Compound; Symmetry; Case; Theory; Remark; Result
V_N near the a-Al₂O₃/a-Si₃N₄ interface; -; 5.2 Å into the amorphous Si3N4 from interface 2, at a site bonded to 3 Si; r²SCAN; "one site in one model; one charge is only metastable; the defect moves or rebonds away from this site; its rebonding leaves an atom further out short of a bond; not converged with the cell's size; the same calculation in HSE06 missed its lab check"; ε(+3/+2) − E_VBM, a-Si₃N₄ 4.30 eV
C interstitial near the SiO₂/4H-SiC(11̄00) interface; -; 0.6 Å into the amorphous SiO2 from interface 2, bonded to 1 C + 1 O at charge +2, bonded to 1 C + 2 Si at charge -2, Fermi level at the VBM of 4H-SiC, against graphite; HSE; "one site in one model; not checked against measurements"; "formation energy (q = +2) 0.76 eV; formation energy (q = +1) 1.15 eV; formation energy (q = 0) 2.72 eV; formation energy (q = -1) 5.66 eV"
acid dissociation [Y(C₂H₆O₇P₂)(H₂O)₆]⁺ ⇌ [Y(C₂H₅O₇P₂)(H₂O)₆] + H⁺ in water; -; ligand, in any protonation state: 1-hydroxyethane-1,1-diphosphonate; ωB97M-V/SMD//B3LYP-D4 with 12 explicit outer waters; "this method missed its lab check; the method's mean absolute error on like measurements is 1.6 log units"; "acid ionization constant (pK_a) at 25 °C 3.5; Δ_rG° at 25 °C 20.0 kJ/mol"
amorphous Ga-Zn oxide (Ga:Zn = 5:1); -; "O atom (neighbours Ga at 1.84 Å (which has 4 O), Ga at 1.87 Å (4 O), Ga at 1.88 Å (5 O); 1.93 Å from the defect) at an O vacancy (charge +2; the missing O was bonded to 3 Ga; nearest metals Ga at 2.0 Å, Ga at 2.1 Å, Ga at 2.7 Å, Ga at 2.9 Å and Ga at 3.3 Å)"; LAK on r2SCAN geometries; "such values missed their lab check; a learned potential made the glass; includes a lasting rearrangement of the glass"; "C_Q (e²qQ/h) of ¹⁷O 4.85 MHz; EFG asymmetry parameter η 0.52"
WC; P-6m2; interstitial S, most stable site, S taken from H2S with release of H2; RPBE on rescaled r2SCAN geometries; not checked against measurements; "energy of solution ΔE_sol (ZPE not included) 6.21 eV; solution energy including r2SCAN zero-point energy 6.17 eV"
NaCl-type MgO with 8 Be substituted for Mg per 16 formula units; -; one quasi-random cell, stress-free, space group P1, pseudocubic axes a ≤ b ≤ c; GGA-PBEsol; "the same calculation in r2SCAN+rVV10 missed its lab check; the rock-salt cell is probably only metastable; the rock-salt cell is far from its ideal form"; "soft-mode frequency ω_s in the a direction 120 cm^-1; frequency of the b-polarised soft phonon 216 cm^-1; soft-mode frequency along the c axis 179 cm^-1; fractional soft-mode contribution to ε_ion along b 0.06"
tungsten selenide (WSe₂); -; lattice W atom given an initial recoil energy, 2H polytype, bonded to 6 Se, 150-atom cell at 0 K, at r2SCAN+rVV10's lattice, kicked about 3° off the line of one of its bonds, towards that neighbour, 3° from pointing at a bonded neighbour, 131° from the c axis, on a line that passes 0.1 Å from the Se atom 2.5 Å ahead; r2SCAN molecular dynamics; not checked against measurements; "TDE for any surviving defect 16.4 eV; displacement threshold energy E_d for creating a Frenkel pair of any atom 16.4 eV"
tantalum phosphide (TaP); I4₁md; unsupported Ø 1.7 nm nanowire with [100] axial orientation, made, 48 atoms per repeat, as Ta24P24; PBEsol on rescaled r2SCAN geometries; another spin state competes; density of states at the Fermi level 0.625 states/(eV atom)
(0001) face of GaN with three quarters of its outermost gallium atoms bound to NH₂ and the remainder to NH₃; -; "C atom (in CHO2, which has no bond to the surface; bonded to H and 2 O) of reacted HCOOH (split into CHO2 (with no bond to the surface) and H (on N)), coverage 0.95 per nm²"; PBEsol ΔSCF on r2SCAN+rVV10 geometries; "not checked against measurements; the slab has an unscreened polarization field; other products may be lower; less sure, as electrons probably drifted into a level that the hole pulls down"; ΔE_b(C 1s) relative to the C site with bonds to H and 2 O in an isolated HCOOH molecule -4.05 eV
clean Mo(110) surface; -; "band of the antisymmetric stretch of H bonded to B and Mo (mixed with the symmetric stretch of H bonded to B and Mo; one mode per cell) at the reacting site after the step BH3 → BH2* + H*, 1.1 nm² cell"; rev-vdW-DF2; "not checked against measurements; the product may have lower forms"; IR intensity per cell with the field normal to the surface 3.4 km/mol
Ru(CH2CHCHCH2)(PhEt) adsorbed on Ru(10-15) precovered with 5.9 CO per nm²; -; 1.69 nm² cell, PhEt: ethylbenzene; rev-vdW-DF2; an adsorbed state may be short-lived; "shortest Ru-Ru bond length at the adsorbate/surface interface 2.65 angstrom; nearest surface Ru distance from adsorbate C 2.13 angstrom; nearest surface Ru distance from adsorbate H 1.96 angstrom; longest carbon-carbon bond length in the adsorbate 1.54 angstrom; maximum Ru–C bond distance in the adsorbate 2.51 angstrom; C–H bond length in the adsorbate 1.14 angstrom"
aqueous conversion of [Sb(H2PO4)2(OH)(H2O)] (seesaw, singlet, ligand bound by 2 phosphoryl O, protonated at phosphoryl O ×4) to [Sb(HPO4)(H2PO4)(H2O)2] (seesaw, singlet, ligand bound by 2 phosphoryl O, protonated at phosphoryl O ×3); -; "balanced by liquid water; ligand, in any protonation state: phosphate"; PBE0-D3(BJ)/SMD//B3LYP-D4 with no outer waters; not checked against measurements; standard Gibbs energy change at 25 °C 4.8 kJ/mol
gas-phase reaction Pt(CH₃)₂(CO)₂ + CH₃OH → Pt(CH₃O)(CH₃)(CO)₂ + CH₄; -; -; transition-state theory with Eckart tunneling on PBE0-D3(BJ)//ωB97X-D3(BJ); the same calculation in ωB97M-V missed its lab check on rates; "log10 k_HPL at 100 °C (k in cm³/molecule/s) -36.2; log10 k_HPL at 200 °C (k in cm³/molecule/s) -31.7; log10 k_HPL at 300 °C (k in cm³/molecule/s) -28.8; log10 k_HPL at 400 °C (k in cm³/molecule/s) -26.6"
4H-SiC; -; pair made of gallium replacing silicon and titanium replacing silicon (Ga_Si–Ti_Si), 4H polytype, charge 0, spin 1/2, on the hexagonal site of Si and the quasi-cubic site of Si, about Cs symmetry, nucleus: Ga with 4 C at 1.98 to 2.05 Å, part of the defect, 2.02 Å from the atom with the most spin; HSE; "probably depends on the cell's size; the isotropic part lacks core polarization"; "⁶⁹Ga A-tensor eigenvalue of least magnitude -83.2 MHz; intermediate-magnitude principal value of the ⁶⁹Ga hyperfine tensor -159 MHz; principal value of A(⁶⁹Ga) with the greatest magnitude -161 MHz"
a-InGaZnO₄ with 6.9 OH/nm²; -; "reaction O-Hf(C5H5)(NMe2)2* + H2O → O-Hf(C5H5)(NMe2)(OH)* + HNMe2 (co-reactant's ligand exchange; following O-H* + HfCp(NMe2)3 → O-Hf(C5H5)(NMe2)2* + HNMe2; the grafted Hf is bonded to two O of the surface), 1.16 nm² cell"; r2SCAN+rVV10; "not checked against measurements; one patch of a glass that a learned potential made"; "reactant adsorption energy (negative if bound) -0.99 eV; energy of the separated products relative to the separated reactants 0.50 eV; best-site reaction energy including product desorption, from separated reactants to separated products (best of the sites found) -0.53 eV; energy change from separated reactants to products still adsorbed on the surface -1.32 eV; energy cost of desorbing the gaseous product from the surface 1.81 eV"
the second transition state in the aqueous oxidation of the Si-Si bond of Si(OH)2-Si on an edge of a ten-atom cage cut from silicon and capped with H, as on a (100) face (a cluster model of silicon) by H2O2 with HF; -; "3 further explicit waters, etchant at 1 mol/L, its parts already together, multistep oxidation; at this point: Si-O forms, Si-Si breaks, O-O breaks and 2 H transfers"; ωB97M-V/SMD//B3LYP-D4; -; "Si-Si Wiberg bond order (bond to the leaving group) 0.66; charge of the central Si in Knizia's intrinsic atomic orbital scheme 1.25 e; net atomic charge of the leaving Si from IAO population analysis -0.04 e"
rock-salt PbSe; Fm-3m; interstitial Si; DD-RSH-CAM; "a further charge may be stable; a lower state may be missing; this method missed its lab check"; "upper limit of the stable charge-state range 4 e; minimum stable charge state 0.00 e"
elementary step NH₃(ads) + O(ads) → NH₂(ads) + OH(ads) on η2-CuAl(001) (Al/Cu termination, axes b < c < a); -; -; harmonic transition-state theory on RPBE//rev-vdW-DF2; -; 300 °C reverse rate constant per site at unit coverages, log10(k/s⁻¹) 10.7
diamond cubic Si; Fd3̄m; pair made of antimony on a lattice site and interstitial carbon (Sb_Si–Cᵢ), net spin 1 μB at charge 0 and 0 μB at charge -1; HISS; such values missed their lab check; emission linewidth at 0 K for hole capture by the -1 charge state 0.12 eV
2H-WS₂ (P63/mmc) with a substitutional Se_S density of 7.7×10²⁰ cm⁻³ (2.08% of the S sublattice); -; bulk layered crystal, periodic array of neutral dopants, at the undoped r2SCAN+rVV10 lattice, no spin-orbit coupling; HSE06 on r2SCAN+rVV10 geometries; not checked against measurements; "conduction-band velocity normalised to the undoped value, after correction for supercell folding, at the energy to which one electron per dopant would fill the band 1; unfolded conduction band (CB) weight at the Fermi level for an electron density equal to the dopant density 99 %; relative Se weight in conduction-band states at the one-electron-per-dopant filling level 0.7 %; fraction of the conduction band on the replaced host atom prior to doping, at the filling level for one electron per dopant 0.5 %"
gaseous SiH3(OCH2CF3); -; name: (2,2,2-trifluoroethoxy)silane; G0W0@ωB97X-D3(BJ)//ωB97X-D3(BJ); -; "binding energy of occupied level 7, counted from the highest, with levels of like energy grouped 16.5 eV; binding energy of occupied level 8, counted from the highest, with levels of like energy grouped 16.9 eV; binding energy of occupied level 9, counted from the highest, with levels of like energy grouped 17.2 eV; binding energy of occupied level 10, counted from the highest, with levels of like energy grouped 18.6 eV; binding energy of occupied level 11, counted from the highest, with levels of like energy grouped 19.9 eV"
SiO₂ (α-cristobalite) (101) with 4.9 surface Si–H per nm²; -; one impact of a neutral 25 eV Ar atom, incident along the normal, on a line that passes 0.66 Å from H 0.8 Å above the top and 1.16 Å from Si 0.5 Å below the top, slab at 0 K, at the moment of the greatest force on the projectile; r2SCAN molecular dynamics; "the total energy wasn't well conserved; one trajectory, not a mean"; projectile kinetic energy 6.27 eV
oxygen vacancy (V_O) close to the interface of gallium-terminated GaAs(001) with HfO₂; -; 4.4 Å into the amorphous HfO2 from interface 2, the lower cation-terminated (001) face of GaAs against HfO2, at a site bonded to 3 Hf, Fermi level at the VBM of GaAs, against O2 molecules; HISS; "one site in one model; not checked against measurements"; "formation energy (q = +1) 4.86 eV; formation energy (q = 0) 6.81 eV"
beta-Si3N4; P63/m; Sr on Si's site, charge -2, Sr relaxed off the site, like an interstitial beside a vacancy; HSE; its small supercell probably lowers the symmetry; "d(Sr–N) for the 5th closest N atom among the neighbours of Sr and of its initial site 4.06 angstrom; Sr–N stretching force constant for the 5th nearest N among the neighbors of Sr and of its initial site -0.4 eV/Å²"
Co2(CO)6(tBu-C≡C-H) on bare Ti(0001); -; coverage 0.84 per nm², intact; r2SCAN+rVV10; "this method missed its lab check; partly dissociated, with a bond stretched by over 18%; may include a change of the slab's magnetic state; the slab's magnetism is unchecked; the slab's magnetism is probably much exaggerated; at best metastable, as a reacted form is lower in r2SCAN+rVV10"; ΔE_ads (negative means binding) -13.83 eV
polar orthorhombic (Pca21) Hf0.5Zr0.5O2 with Zn on 3.12% of the cation sites and compensating vacancies on 1.56% of the O sites; -; (001) film at +2% biaxial strain, one quasi-random Zr16Hf15ZnO63 cell, uniform polarization reversal with the polar and spacer layers swapping roles; r²SCAN; not checked against measurements; "ferroelectric switching barrier 12.0 meV per formula unit; energy of the switched state relative to the initial state, with the dopant sites unchanged 9.5 meV per formula unit; ½ΔP on switching, c-axis component 39.4 μC/cm²"
indium arsenide (InAs); F4̄3m; in tension along [210], other stresses relaxed; r²SCAN; -; "E_strain at tensile strain ε = 1% 0.6 meV/atom; E_strain at tensile strain ε = 2.5% 3.6 meV/atom; E_strain at tensile strain ε = 5% 14.2 meV/atom; E_strain at tensile strain ε = 7.5% 31.3 meV/atom; E_strain at tensile strain ε = 10% 54.4 meV/atom; E_strain at tensile strain ε = 12.5% 82.6 meV/atom"
hydroxylated α-Al₂O₃(0001) surface with 15.3 bridging OH groups per nm²; -; gain peak (mostly the O-H stretch of hydrogen-bonded OH bonded to two Al and Ru) in the infrared difference spectrum (after less before, reacting groups only, field normal to the surface, 20 cm-1 line width) of the step Ru(chd)(CO)3 → Ru(chd)(CO)2* + CO (chd = 1,3-cyclohexadiene), 1.4 nm² cell; r2SCAN+rVV10; "not checked against measurements; the product may have lower forms"; height-matched single-line IR intensity gained per simulation cell 15 km/mol
HfSiO₄ glass; -; reaction Hf-O + CH3OH → Hf-OCH3 + H-O of one molecule with one Hf-O bond, at one 2.19 Å bond picked as typical, with the attacked Hf bonded to 7 O, and the leaving O to 1 Si and 2 Hf at angles of 87° and 136° to the bond; PBE0-D3(BJ) on r2SCAN+rVV10 geometries; "barely checked against measurements; a learned potential made the glass; other bonds change too; probably about 0.2 eV too low, to judge by coupled cluster on molecules; the search is unsure in glasses with a metal; the attacked bond doesn't fully break"; energy of the activated complex relative to the free gas and the bare glass 2.05 eV
WSi2; I4/mmm; dissolved Re, rich limits set by the pure elements or spontaneous vacancies, ignoring other compounds; PBEsol on r2SCAN geometries; "not checked against measurements; may not be converged with the cell's size; this route is in doubt"; "equilibrium activation energy for diffusion by the interstitial mechanism, relative to its most stable site (W-rich limit) 9.45 eV; equilibrium activation energy for diffusion by the interstitial mechanism, relative to its most stable site (Si-rich limit) 10.78 eV"
ordered Ga₀.₇₅Al₀.₂₅P; P4̄3m; carbon replacing aluminum (C_Al), an ordered alloy; r²SCAN; -; "number of unpaired spins in charge state +1 0.0; number of unpaired spins in charge state 0 1; number of unpaired spins in charge state -1 0.0; C site-projected magnetic moment inside the PAW augmentation sphere, defect charge 0 0.28 μB"
clean C54-TiSi₂(001); -; "surface Si atom (bonded to 2 Si and 4 Ti, and to Ti of the adsorbate; 0.1 Å below the adsorbate-free surface's top heavy atom) beside reacted TiCp(NMe2)3 (split into C6H18N3Ti (on Si and Ti) and C5H5 (on Ti)), coverage 0.64 per nm²"; r2SCAN ΔSCF on r2SCAN+rVV10 geometries; "its lab check passed, but had no case like this; the thin slab distorts; the surface is metastable, as it has a lower form; other products may be lower"; "Si 2p3/2 binding energy (referenced to the Fermi level, calibrated to one measured line) 98.81 eV; Si 2p3/2 BE shift from the substrate signal -0.16 eV; Si 2p3/2 CLS in the initial-state approximation, relative to the substrate peak -0.07 eV; final-state contribution to the Si 2p3/2 core-level shift relative to the substrate peak -0.09 eV"